Simulation summary

Al<sub>4</sub>Se<sub>3</sub>S [P3m1], aluminum-site cadmium (site 4 of 4), 1 of 16 replaced
functional: PBE+D3(BJ)
remark: doubtful: the moment doesn't fit the electron count, so bands are partly filled on this k-mesh
calculated widest gap near the Fermi level: 0.838 eV
calculated gap between filled and empty levels: 0.000 eV

MgCdZn<sub>6</sub>O<sub>8</sub> [Pm]
functional: SevenNet-0 (machine-learned potential)
transverse speed of sound in a polycrystal: 2.612 km/s
elastic Debye temperature: 373.6 K

PtPb<sub>4</sub>(001) slab [Ccce], film 10.0 angstroms in thickness
functional: optB88-vdW
surface energy: 0.6 J/m2

sederholmite (NiSe), (10-10) slab, film 12.7 angstroms in thickness
functional: r²SCAN
mean distance to the nearest neighbour: 2.452 Å
distance between the film's outermost nuclei: 11.52 Å
shortest distance between two atoms: 2.438 Å